formula	system	method	remark	result
a-In–Ga–Zn–O with cation ratio In:Ga:Zn = 3:1:1	O atom (bonded to 2 In and 2 Zn at 1.91 to 2.34 Å), non-defective cell, melt-quench realization 6	r2SCAN	such values missed their lab check; a learned potential made the glass	¹⁷O quadrupolar coupling constant C_Q 3.49 MHz; EFG tensor asymmetry 0.20
a-In–Ga–Zn–O with cation ratio In:Ga:Zn = 2:3:1	O atom (bonded to 2 In and 2 Ga at 1.87 to 2.47 Å), non-defective cell, melt-quench realization 8	HSE06 on r2SCAN geometries	such values missed their lab check; a learned potential made the glass	¹⁷O quadrupolar coupling constant C_Q -3.91 MHz